When the band of the O-H stretch of hydrogen-bonded OH bonded to Si (one mode per cell) at the reacting site after the step O-H* + Ir(EtCp)(cod) → O-Ir(cod)* + EtCpH (cod = 1,5-cyclooctadiene) on α-cristobalite SiO₂(101) slab bearing 4.9 single silanols (≡Si-OH) per square nanometer of surface (lateral cell size 1.6 nm²) is calculated with r2SCAN+rVV10 (remark: such values missed their lab check in r2SCAN+rVV10; the product may have lower forms), the harmonic normal-mode frequency is 3522 cm⁻¹ and the harmonic wavenumber ν̃ of the deuterated analogue (D instead of H) is 2567 cm⁻¹.
When the band of the antisymmetric Si-N stretch of N bonded to Hf and two Si (one mode per cell) at the reacting site before the step N-HfCl(NH2)2* + NH3 → N-Hf(NH2)3* + HCl (earlier: HfCl4 binds at N-H and loses Cl as HCl, then NH3 replaces the grafted group's Cl with NH2, releasing HCl (twice)) on β-Si₃N₄(0001) surface terminated with 6.0 NH₂ and 6.0 NH per nm² (lateral cell size 1.5 nm²) is calculated with r2SCAN+rVV10 (remark: such values missed their lab check in r2SCAN+rVV10), the harmonic normal-mode frequency is 1080 cm⁻¹ and the harmonic wavenumber ν̃ of the deuterated analogue (D instead of H) is 1078 cm⁻¹.